Simulation summary

GaTi2SbO8 (space group P2/c, no. 13) | r²SCANh | net magnetic moment 0.00 μB/atom
Ag2HgGeTe4 (space group I-4, no. 82) | r²SCAN+rVV10 | net magnetic moment 0.00 μB/atom
La3MoAs5 (space group Pbam, no. 55) | r²SCAN+rVV10 | net magnetic moment 0.00 μB/atom
(C6H16O3N2)Cl2·H2O (space group P1, no. 1) | r²SCAN+rVV10 | net magnetic moment 0.00 μB/atom
Sr9La6Al6Re2Tc2O35 (space group C2/m) | r2SCAN | net magnetic moment 0.00 μB/atom
CuBiSb2 (space group P4/nmm, no. 129) | r²SCAN+rVV10 | net magnetic moment 0.00 μB/atom
Cu3InO6 (space group P21/c) | r2SCAN | net magnetic moment 0.00 μB/atom
TaFeAl2 (space group C2/m, no. 12) | r2SCAN | net magnetic moment 0.00 μB/atom
Ti2Ni3As4 (space group P-3m1, no. 164) | r²SCAN+rVV10 (remark: the magnetic order is undecided) | net magnetic moment 0.01 μB/atom
YMo5 (space group P6/mmm, no. 191) | r2SCAN | net magnetic moment 0.00 μB/atom
Mn2MoO6 (space group P4_2/mnm, no. 136) | r²SCAN+U | net magnetic moment 0.89 μB/atom
Na7Li4Cu3SnTe9 (space group C222_1, no. 20) | HSEsol | net magnetic moment 0.00 μB/atom